Calculated properties

RuAl2 (I4/mmm) was studied in DFT (r2SCAN), where its modulus of rigidity (G) equals 139 GPa and its tensile modulus equals 333 GPa.
Sc2S (R-3m) was studied in r²SCAN+rVV10, where its modulus of rigidity (G) equals 35 GPa and its tensile modulus equals 92 GPa.
Within DFT (r2SCAN), Mg2GaPN4 (Pc) is found to have a modulus of rigidity (G) of 98 GPa and a tensile modulus of 246 GPa.
HfAl2Ge (I-4m2) was studied in DFT (r2SCAN), where its modulus of rigidity (G) equals 76 GPa and its tensile modulus equals 187 GPa.
Hf11N12 (P-1) was studied in DFT (PBEsol), where its modulus of rigidity (G) equals 176 GPa and its tensile modulus equals 433 GPa.
Li4MnNb2WO12 (P1) was studied in DFT (r2SCAN), where its modulus of rigidity (G) equals 90 GPa and its tensile modulus equals 222 GPa.
Within DFT (r2SCAN), Sc2MnNi3 (R-3m) is found to have a modulus of rigidity (G) of 66 GPa and a tensile modulus of 169 GPa.
Within DFT (r2SCAN), quadruple perovskite CeCu3Mn4O12 is found to have a modulus of rigidity (G) of 103 GPa and a tensile modulus of 267 GPa.
Within DFT (r2SCAN), Ti2Be17 (R-3m) is found to have a modulus of rigidity (G) of 157 GPa and a tensile modulus of 337 GPa.
Within r²SCAN+rVV10, ScNiSi3 (Cmmm) is found to have a modulus of rigidity (G) of 89 GPa and a tensile modulus of 220 GPa.
Y3Pd7As4 (C2/m) was studied in DFT (r2SCAN), where its modulus of rigidity (G) equals 47 GPa and its tensile modulus equals 126 GPa.
CaNiIn2 (Cmcm) was studied in r²SCAN+rVV10, where its modulus of rigidity (G) equals 36 GPa and its tensile modulus equals 92 GPa.
Within r²SCAN+rVV10, Ba6Zn2Ga (Fmmm) is found to have a modulus of rigidity (G) of 10 GPa and a tensile modulus of 24 GPa.
Within r²SCAN+U, NiZr(BO3)2 (R-3) is found to have a modulus of rigidity (G) of 83 GPa and a tensile modulus of 214 GPa.
Within r²SCAN+U+rVV10, black dioptase (copper metasilicate) is found to have a modulus of rigidity (G) of 34 GPa and a tensile modulus of 91 GPa.
Ba2ZnUO6 (Fm-3m) was studied in r²SCAN+rVV10, where its modulus of rigidity (G) equals 54 GPa and its tensile modulus equals 141 GPa.
Within r²SCAN+U, GaVO3 (P-1) is found to have a modulus of rigidity (G) of 70 GPa and a tensile modulus of 185 GPa.
TaRuB (Pmma) was studied in DFT (r2SCAN), where its modulus of rigidity (G) equals 155 GPa and its tensile modulus equals 399 GPa.
Within DFT (r2SCAN), AgVTeO6 (P-31c) is found to have a modulus of rigidity (G) of 28 GPa and a tensile modulus of 75 GPa.
Ru2Be2Ga (I4/mmm) was studied in DFT (r2SCAN), where its modulus of rigidity (G) equals 83 GPa and its tensile modulus equals 219 GPa.
NaSrHfNbO6 (F-43m) was studied in DFT (r2SCAN), where its modulus of rigidity (G) equals 105 GPa and its tensile modulus equals 265 GPa.
potassium disulfide (K2S2) (P-62m) was studied in r²SCAN+rVV10, where its modulus of rigidity (G) equals 11 GPa and its tensile modulus equals 28 GPa.
Within DFT (r2SCAN), Zn2Ga2O5 (P63/mmc) is found to have a modulus of rigidity (G) of 54 GPa and a tensile modulus of 147 GPa.
In3Se2S2 (C2/m) was studied in DFT (r2SCAN), where its modulus of rigidity (G) equals 29 GPa and its tensile modulus equals 73 GPa.